First-principles data

Crystal	Symmetry	System	Method	Result
CaAg2Si2 (calcium silver silicide)	I4/mmm, tetragonal	+1.2% equibiaxial strain in (100)	r²SCAN+rVV10	average DOS within approximately ±0.2 eV of the Fermi level 0.272 states/eV per atom; strain energy 3.013 meV per atom; average in-plane stress (tensile positive) 2.033 GPa
Ga2HfMg2Rh2Zr	P-4m2, tetragonal	P-4m2 site ordering, fraction of unlike pairs = 33%	PET-MAD-S 1.6 (machine-learned potential)	energy relative to the P-4m2 ordering with 100% unlike pairs 12.34 meV per atom